Compound & Symmetry & System & Method & Result \\
\hline
ZnSnSb2 & R3m & temperature: 300, doping: 20 & r²SCAN & n-type Nv*K* at 300 K and a carrier density of 10²⁰ cm⁻³ 4.1; Nv*K* for holes (p = 10²⁰ cm⁻³, T = 300 K) 1.9; dual-sign Seebeck coefficient at 300 K -4 μV K⁻¹ \\
ordered Sc₀.₂₅Ga₀.₇₅N & Pmc2₁ & - & r²SCAN & computed Eg (direct) 2.66 eV \\
Ni₃Co₃C & P-3m1 & double counting: fixed, bands: pbesol, kelvin: 600 & PBEsol+DMFT at 600 K with a fixed double counting & proportion of states on the magnetic ions at the poorer edge of the DMFT band gap, defined as 0 if the gap is absent or set by a broad band 0.00 % \\
MoBr2F2 & Cmce & - & r²SCAN+U+rVV10 & magnetic moment per atom 0.00 μB/atom \\
Al₄Si₄C₇ & R-3m & - & r²SCAN & density ρ 3.10 g cm⁻³; formation energy ΔEcp relative to the most competing phases 75 meV atom⁻¹; atomization energy per atom 5.94 eV per atom \\
Be₂MnSb & P3m1 & - & r²SCAN+rVV10 & computed band gap 0.00 eV \\
InAlNbTe5 & P21 & - & r²SCAN+rVV10 & volume 33.3 A^3/atom \\
Re₃Ti₅Sr₆Ba₂O₂₄ & C2/m & - & r²SCAN+U & volume 12.6 A^3/atom \\
VMn₂Mg₂O₅ & Immm & - & r²SCAN+U & density ρ 4.74 g cm⁻³ \\
La2ScNiPt2C4 & Pm & - & r²SCAN & magnetic moment per atom 0.00 μB/atom \\
Be₁₇Ru₂ & R-3m & - & r²SCAN & volume 8.3 A^3/atom \\
HfInAuO₅ & C2/c & - & r²SCAN & magnetic moment per atom 0.00 μB/atom \\